Computed values

- S (P3_221): optB86b-vdW net magnetic moment μ 0.00 μ_B/atom